{"compound": "TiZr3S4Se4", "space_group": "P3m1", "method": "rev-vdW-DF2", "remark": "doubtful: the gap is so narrow that the bands may be crossed or inverted", "theoretical minimum direct energy gap [eV]": 0.208}
{"compound": "Cu2PbSe2Te", "space_group": "Imm2", "method": "DFT (r2SCAN)", "ΔEf [eV atom⁻¹]": -0.23}
{"compound": "Mn3W4", "space_group": "R-3m", "method": "r²SCAN+rVV10", "density of states N(E) averaged over approximately EF ± 0.2 eV [states/eV per atom]": 0.981, "electron spin polarization in an energy window around EF [%]": 2.90, "maximum site-projected spin moment [μ_B]": 2.937}
{"compound": "Ni5Co3", "space_group": "P4/mmm", "method": "DFT (PBEsol)", "volume [A^3/atom]": 10.4}